We ran LAK on r2SCAN geometries on an In atom (bonded to 6 O; 2.87 Å from the defect) at an O vacancy with one H 3.1 Å away (charge -1; as H on metal; the missing O was bonded to 3 In; the metals nearest to the vacant site are In at 1.5 Å, In at 2.1 Å, In at 2.4 Å, Zn at 2.4 Å and In at 3.6 Å) in amorphous ternary oxide containing indium and zinc in a mole ratio of 2 to 1 (remark: such values missed their lab check, which had only other elements; a learned potential made the glass; it may ionize in a larger cell; metals trap two of the electrons, and in HSE06 such forms are almost never as stable as charge +1; includes a lasting rearrangement of the glass) and found that its ¹¹⁵In C_Q is -146 MHz.

When an In atom (bonded to 5 O at 2.07 to 2.22 Å) in amorphous In-Zn oxide (In:Zn = 1:2) (defect-free, quenched sample 6) is calculated with r2SCAN meta-GGA (remark: such values missed their lab check, which had only other elements; a learned potential made the glass), the ¹¹⁵In C_Q is 376 MHz and the EFG tensor asymmetry is 0.23.

We ran rev-vdW-DF2 on SiF3_ads on platinum (111) (remark: this method missed its lab check) and found that its ΔEf (vs. HF(g), SiH4(g), H2(g)) is -5.16 eV.

When the reaction MoI4* + H* → MoI3* + HI* on Si-terminated hexagonal MoSi2(10-11) is calculated with RPBE//rev-vdW-DF2 (remark: this method puts whole depositions too far uphill; the surface itself rearranges), the reaction energy for separately adsorbed reactants and products is 0.81 eV.

We ran r2SCAN with HSE06 band edges on tungsten in an interstitial position (W_{i}) in Ga7AlAs8 (#216) (ordered compound, μi set to the pure elements) (remark: a lower state may be missing; not checked against measurements) and found that its formation energy with the Fermi level at midgap is 4.81 eV and its favoured charge state with the Fermi energy at the middle of the band gap is 1 e.

When a Zn atom (bonded to 4 O; 3.76 Å from the defect) at an O vacancy (charge 0; the missing O was bonded to 1 Ga and 3 Zn; nearest metals Zn at 1.4 Å, Ga at 1.7 Å, Zn at 2.5 Å, Zn at 2.7 Å and Zn at 2.8 Å) in amorphous Ga-Zn oxide (Ga:Zn = 1:2) is calculated with r2SCAN meta-GGA (remark: not checked against measurements; a learned potential made the glass; with the core hole its sign may differ), the Zn 1s binding energy shift without final-state effects, relative to the Zn average in the defect-free film is -0.15 eV and the Zn 1s binding energy shift without final-state effects, relative to the same atom in the absence of the defect is -0.03 eV.

We ran transition-state theory on RPBE//r2SCAN+rVV10 on the ligand transfer F* + SiCl4 → Cl* + SiFCl3, which hands Cl to a top Zr atom (originally bonded to 6 F; already with 1 Cl in place of as many F) on β-ZrF4(100) (1.54 nm² cell) (remark: r2SCAN+rVV10 missed its lab check on barriers) and found that its base-10 logarithm of the forward rate per unoccupied site in s⁻¹, from the gas at 1 Torr, 150 °C is -22.3, its base-10 logarithm of the forward rate per unoccupied site in s⁻¹, from the gas at 1 Torr, 250 °C is -18.0 and its base-10 logarithm of the forward rate per unoccupied site in s⁻¹, from the gas at 1 Torr, 350 °C is -15.1.

We ran DLPNO-CCSD(T)/CBS//B3LYP-D4 plus ωB97M-V/SMD solvation on the wet-etch step in which aqueous OH⁻ breaks the Si-O bond of the SiO2 cluster model SiF3-OSiH3 (2 additional explicit water molecules, 1 M etchant, associative mechanism) (remark: this method missed its lab check; no saddle was found, so a constrained structure stands in for it) and found that its free energy of TS1 (Si–O formation with H transfer) relative to the isolated reactants at 25 °C is 33.4 kJ/mol.

We ran ωB97M-V//ωB97X-D3(BJ) on the gas-phase silylation Ti(CH3)Cl3 + SiHCl3 → Ti(SiCl3)(CH3)Cl2 + HCl and found that its ratio of the Eckart tunneling-corrected to the uncorrected rate constant for the highest TS at 100 °C is 1.2, its ratio of the Eckart tunneling-corrected to the uncorrected rate constant for the highest TS at 200 °C is 1.1, its ratio of the Eckart tunneling-corrected to the uncorrected rate constant for the highest TS at 300 °C is 1.1 and its ratio of the Eckart tunneling-corrected to the uncorrected rate constant for the highest TS at 400 °C is 1.1.

We ran r2SCAN meta-GGA on a freestanding 1.14 nm thick membrane with (110) surface orientation, made of WSi2 (#139) (thickness: 5 atomic layers, top-side adsorbate: ordered F at 5.6 atoms/nm², temperature: 300 K, transport direction: [1-1-1], partitioning: atomic-sphere projection) (remark: magnetic here, unlike the bulk, perhaps spuriously; functionals differ widely on its moments) and found that its fraction of the ballistic conductance carried by the adsorbed F atoms is 5.2 %, its layer-resolved ballistic conductance fraction (layer 1 from the top, mixed W–Si plane) is 34.8 %, its layer-resolved ballistic conductance fraction (layer 2 from the top, mixed W–Si plane) is 10.4 %, its layer-resolved ballistic conductance fraction (layer 3 from the top, mixed W–Si plane) is 9.3 %, its layer-resolved ballistic conductance fraction (layer 4 from the top, mixed W–Si plane) is 10.3 % and its layer-resolved ballistic conductance fraction (layer 5 from the top, mixed W–Si plane) is 30.1 %.

We ran harmonic transition-state theory on rev-vdW-DF2 on the reaction Si2H6* → 2 SiH3* on Si-terminated NiSi2(111) precovered with 15.6 Ni per nm² (1.15 nm² cell) (remark: this method missed its lab check on clean surfaces' barriers; the surface itself rearranges) and found that its log₁₀(k_−1/s⁻¹), reverse step, per site with θ = 1 for each reacting adsorbate, T = 300 °C is 1.9 and its log10 γ at 300 °C, γ = reaction probability per gas-surface collision is 0.0.

When the reaction SiH3N(CH3)2* → SiH2N(CH3)2* + H* on Si-terminated IrSi(011) (axes b < a < c) precovered with 3.8 N(CH3)2 per nm² (surface cell area 1.57 nm²) is calculated with rev-vdW-DF2 (remark: this method missed its lab check on clean surfaces' barriers; the layer rearranges into a higher form than its reference, and a lower one may exist; the clean surface's value is doubtful), the difference in gas-referenced transition-state energy between the covered and clean surfaces (covered − clean) is 1.23 eV.

When the reaction Ga-O + NH3 → Ga-NH2 + H-O of one molecule with one Ga-O bond in a-InGaZnO4 (attack at Ga with 4 O nearest neighbors, breaking a typical 1.84 Å bond to O, which has 2 Ga and 1 Zn neighbors and bond angles of 118° and 122° with that bond) is calculated with PBE0-D3(BJ) on r2SCAN+rVV10 geometries (remark: a learned potential made the glass), the theoretical band gap Eg at Γ of the pristine host (no molecule present) is 3.24 eV and the theoretical zone-centre energy gap of the cell before the neighbouring molecule reacts is 3.47 eV.

When CH3CHCH2 adsorbed on the (10-11) facet of Ni2Al3 with Al as the terminating layer is calculated with r2SCAN+rVV10//rev-vdW-DF2 (remark: the same calculation in rev-vdW-DF2 missed its lab check on binding energies), the harmonic free energy of adsorption at 10 Pa and 200 °C is -0.37 eV, the harmonic free energy of adsorption at 10 Pa and 300 °C is -0.10 eV and the harmonic free energy of adsorption at 10 Pa and 400 °C is 0.17 eV.

When P on O's site in HfSiO4 (I41/amd) is calculated with r2SCAN with HSE06 band edges (remark: an unsure finite-size correction; the host's gap may be too narrow; this method missed its lab check), the (5+/7+) defect level above the top of the valence band is 1.26 eV and the (5+/7+) defect level below the bottom of the conduction band is 5.98 eV.

When a carbon atom occupying an oxygen lattice site (C_{O}) in monoclinic Ga2O3 (charge -1, spin 1/2, on the O site with 3 Ga at a mean 1.87 Å, about Cs symmetry, nucleus: O with 3 Ga at 1.84 to 1.95 Å, 2.77 Å from the atom with the most spin) is calculated with r2SCAN on HSE06 geometries, the oxygen-17 quadrupole coupling constant (QCC) is 6.40 MHz and the integrated spin magnetization in the atom's Voronoi volume is 0.050 electrons.

When the etch step PF3(g) → F (on 1 Ge) + PF2 (on 1 O) (PF3 breaking its P-F bond) on bare (110) surface of rutile GeO2 (1.07 nm² surface cell) is calculated with HSE06-D3(BJ)//r2SCAN+rVV10 (remark: sensitive to the slab's thickness), the theoretical initial thin-slab band gap including surface states is 3.49 eV, the highest occupied orbital energy of the initial slab on the absolute vacuum scale is -9.17 eV, the lowest unoccupied level of the slab relative to the vacuum level before reaction is -5.68 eV, the theoretical gap between the highest occupied and lowest unoccupied levels of the thin slab at the TS, including surface states is 3.52 eV and the theoretical Eg of the thin slab with adsorbed products, surface states included is 3.30 eV.

When the gas-phase dissociative ionization e⁻ + Co(vtms)(CO)(NO) → Co(vtms)(CO)⁺ + NO + 2 e⁻ (vtms: vinyltrimethylsilane) is calculated with B2GP-PLYP-D3(BJ)//ωB97X-D3(BJ) (remark: not checked against measurements), the thermodynamic energy threshold E_thr at 0 K is 7.58 eV.

When the etch step *InCl + Cl2(g) → *InCl-Cl + Cl (on 1 As), where Cl is shared with In (Cl2 splitting its Cl-Cl bond; once the site has reacted with 1 Cl2) on clean InAs(110) surface (1.57 nm² surface cell) is calculated with r2SCAN+rVV10 (remark: the saddle covers only a later part of the step), the In-Cl separation at the saddle point (bond formed in the reaction) is 3.00 Å, the Cl-Cl distance at the transition state, a bond that the reaction breaks is 3.40 Å and the ν_imag of the transition state (lower bound) is 52 cm^-1.

When interstitial Ar in alpha-MoO3 (Pnma) is calculated with HSE06 hybrid DFT (remark: the guest may have taken a host atom's site; this charge state isn't settled), the Ar–Mo nearest-neighbour bond length for charge -2 is 2.60 Å.

When an O atom (bonded to 4 In; 3.54 Å from the defect) at interstitial H (charge -1; as a hydroxyl; nearest metals Zn at 2.4 Å, Zn at 2.5 Å, Zn at 2.6 Å, Zn at 2.8 Å and In at 3.3 Å) in amorphous ternary oxide containing indium and zinc in a mole ratio of 1 to 1 is calculated with HSE06 on r2SCAN geometries (remark: such values missed their lab check; a learned potential made the glass; it may ionize in a larger cell; metals trap two of the electrons, and in HSE06 such forms are almost never as stable as charge +1), the oxygen-17 quadrupolar coupling C_Q is 2.89 MHz.

When Cu diffusion along the (11-22)[1-100] symmetric tilt grain boundary in hcp Ru is calculated with RPBE (remark: the same calculation in r2SCAN missed its lab check), the energy of substitutional Cu relative to the lowest-energy Cu configuration there is 0.00 eV and the energy difference between the substitutional Cu–vacancy pair on Ru sites and the most stable state of Cu there is 1.99 eV.

When the recoil ejection of HfS from the surface of reconstructed m-HfO2(001) with S_O substitutions at 11.4 nm⁻², introduced after reconstruction of the bare surface (outward-normal kick to the whole HfS group incl. shared ligands, 2 Hf-O, 4 Hf-S and 2 S-Hf bonds to the surface, Hf 1.36 Å below the highest atom, 1.06 nm² cell, 0 K) is calculated with r2SCAN meta-GGA (remark: not checked against measurements), the frozen-fragment dissociation energy for loss of neutral HfS is 15.55 eV.

We ran r2SCAN+rVV10 on the etch step (*Si)(*SiH)2Si• + F2(g) → (*Si)(*SiH)2SiF + F(g) (the dangling bond taking F from F2) on H/Si(110) at a coverage of one H on every top-layer Si atom (1.25 nm² surface cell) (remark: other bonds change too) and found that its ΔE_ZPE (separated reactants → separated products) is 0.01 eV.

When the etch step *AlCl2 + HCl(g) → *AlCl2-Cl + H (on 1 N), where Cl is shared with Al (HCl splitting its H-Cl bond; once the site has reacted with 2 HCl) on pristine AlN(10-10) (0.93 nm² surface cell) is calculated with HSE06-D3(BJ)//r2SCAN+rVV10 (remark: the molecule first splits at other atoms; the reference surface relaxed to a lower form; the saddle covers only a later part of the step; the site starts with other ligands than the equation's), the theoretical gap between the highest occupied and lowest unoccupied levels of the thin slab at the TS, including surface states is 3.47 eV.

When an O atom (neighbours Ga at 1.92 Å (which has 5 O), Zn at 2.07 Å (4 O), In at 2.12 Å (4 O), Zn at 2.25 Å (5 O); 3.31 Å from the defect) at an O vacancy (charge 0; the missing O was bonded to 3 In; nearest metals In at 1.9 Å, In at 1.9 Å, In at 2.3 Å, Zn at 3.5 Å and Zn at 3.5 Å) in a-InGaZnO (In:Ga:Zn = 3:1:2) (broadening width 1 eV, energies corrected to reproduce the experimental peak in ZnO) is calculated with LAK with a full core hole on r2SCAN geometries (remark: such values missed their lab check; a learned potential made the glass), the O K-edge onset energy (σ = 0.25 Mb) is 531.28 eV, the center of gravity of the O K-edge absorption from 528 to 548 eV is 538.20 eV, the O K-edge XAS peak position (1st of 4 peaks) is 531.7 eV, the absorption peak position E_peak at the O K edge (peak 2 of 4) is 535.1 eV, the O K-edge XAS peak energy E_peak (3rd of 4) is 539.9 eV and the photon energy of the 4th of 4 absorption maxima at the oxygen K edge is 546.4 eV.

We ran r2SCAN on HSE06 geometries on the oxygen-phosphorus pair (O_{i}–P_{Ge}) in zinc-blende SiGe (#216) (an ordered alloy, charge 0, spin 1/2, about Cs symmetry, nucleus: Ge with 4 Si at 2.40 to 2.41 Å, 7.86 Å from the atom with the most spin, mean of 4 alike) (remark: this charge is never the stable one; probably depends on the cell's size; sensitive to the k-mesh; rough, as it's sensitive to the k-mesh; the isotropic part lacks core polarization) and found that its ⁷³Ge Fermi contact hyperfine interaction is -12.0 MHz and its uniaxial part (A∥ − A_iso)/2 of the Ge-73 hyperfine tensor is -0.25 MHz.

We ran LAK on r2SCAN geometries on an O atom (bonded to 3 Ga; 1.64 Å from the defect) at interstitial H (charge -1; as a hydroxyl; nearest metals Zn at 2.3 Å, Ga at 2.4 Å, Ga at 2.5 Å, Ga at 2.7 Å and Ga at 2.8 Å) in amorphous ternary oxide containing gallium and zinc in a mole ratio of 2 to 1 (remark: such values missed their lab check; a learned potential made the glass; metals trap two of the electrons; includes a lasting rearrangement of the glass) and found that its oxygen-17 quadrupolar coupling C_Q is 4.35 MHz.

We ran RPBE//rev-vdW-DF2 on the reaction Co(acac)3* → Co(CH3C(O)CHC(CH2)O)(acac)2* + H* on Si-terminated CoSi2(111) precovered with 4.0 I per nm² (1.49 nm² cell, acac: acetylacetonate) and found that its energy of the activated complex relative to the reactant in the gas phase is 2.47 eV.

We ran LAK on r2SCAN geometries on a Zn atom (bonded to 5 O; 3.43 Å from the defect) at an O vacancy holding one H (charge +1; as H on metal; the missing O was bonded to 1 In, 1 Ga and 2 Zn; nearest metals Zn at 1.8 Å, Zn at 1.9 Å, In at 2.2 Å, Ga at 2.3 Å and Zn at 3.4 Å) in a-InGaZnO (In:Ga:Zn = 2:1:3) (remark: such values missed their lab check; a learned potential made the glass) and found that its ⁶⁷Zn quadrupolar coupling constant C_Q is 26.3 MHz.

When Rh migration by the vacancy mechanism in Ti2AlC (P63/mmc) (on Al's site, paired with a vacancy of Al) is calculated with optB86b-vdW on r2SCAN geometries (remark: the same calculation in r2SCAN missed its lab check), the extrinsic diffusion activation energy (fixed vacancy concentration) is 0.62 eV.

We ran r2SCAN meta-GGA on a Ga atom (neighbours O at 1.80, 1.86, 1.86 and 1.87 Å; nearest metal Ga at 3.11 Å; 2.56 Å from the defect) at an O vacancy (charge +2; the missing O was bonded to 1 In and 2 Ga; nearest metals Ga at 2.6 Å, In at 2.6 Å, Ga at 2.8 Å, Ga at 3.0 Å and Ga at 3.2 Å) in amorphous In-Ga-Zn oxide (In:Ga:Zn = 1:4:1) (remark: not checked against measurements; a learned potential made the glass; without the cell's charged background, about 0.2 eV higher per unit of positive charge; with the core hole its sign may differ) and found that its Ga 1s binding energy shift without final-state effects, relative to the Ga average in the defect-free film is 0.08 eV and its Ga 1s binding energy shift without final-state effects, relative to the same atom in the absence of the defect is 0.42 eV.